DFT results

NbSnPtS6 (Cm, monoclinic), -1.6% biaxial strain parallel to (010) | PBE+D3(BJ) | longest Nb–X distance (X = first-shell neighbor): 2.611 Å | strain perpendicular to the (010) plane: 0.639 %
Ge2SbInTe5 (P3m1, trigonal), P3m1 chemical order, 10% hetero-pairs | hybrid DFT (HSE06) | computed Eg: 0.00 eV
ordered GeS0.5Se0.5 (Pmc21, orthorhombic) | r²SCAN+rVV10 | Hill-averaged shear modulus GH: 21.88 GPa | VRH Young's modulus: 52.73 GPa | Poisson's ratio (Voigt–Reuss–Hill average): 0.205
NaPb (Pm-3m, cubic) | DFT (r2SCAN) | near-Fermi-level density of states (DOS, window half-width ≈ 0.2 eV): 0.391 states/eV per atom | average Fermi velocity: 13.31 10⁵ m/s
ε-Bi2O3, -0.5% biaxial strain parallel to (100) | HSE06@PBE | computed direct band gap: 3.300 eV; vs lab value: unstrained Bi2O3 (β, tetragonal, P-421c): band gap = 2.58 eV
ScInO3 (R32, rhombohedral) | SevenNet-l3i5 (machine-learned potential) | volume per atom: 12.6 Å^3/atom
LiYCu4 (F-43m, cubic), -2.25% strain along the [110] axis, no transverse cell relaxation | DFT (r2SCAN) | near-Fermi-level density of states (DOS, window half-width ≈ 0.2 eV): 0.568 states/eV per atom
ScGaO3 (R3c) | DFT-PBEsol | theoretical density: 5.088 g cm⁻³ | mean nearest-neighbor separation: 1.960 Å | lattice constant a: 5.172 Å | lattice constant c: 13.75 Å | avg. NN distance at the Sc site (6 neighbors): 2.114 Å
RuCuAg (I4mm, tetragonal), +1% biaxial strain parallel to (110) | PET-OMat-S (machine-learned potential) | elastic strain energy: 0.988 meV atom⁻¹ | mean in-plane normal stress in the tension-positive convention: 1.105 GPa
LaYO3 (P3m1, trigonal) | GW (G0W0 from PBE) | computed Eg: 5.87 eV
RuCrN2 (P3m1), on the lattice of RuWN2 | DFT-PBEsol (remark: doubtful) | average Fermi velocity: 2.004 10⁵ m/s
WSiC2 (P3m1), P3m1 order with 12% unlike pairs | DFT (r2SCAN) | near-Fermi-level density of states (DOS, window half-width ≈ 0.4 eV): 0.322 states/eV per atom | E − E(P63mc ordering): -146.4 meV atom⁻¹